Simulation summary

Calculations on Si_i in AsIn4P3 (P-43m) (an ordered alloy) with r²SCAN+rVV10 (remark: the guest may have taken a host atom's site; this charge state isn't settled) yield a r_min(Si–P), charge state q = +4 of 2.28 Å.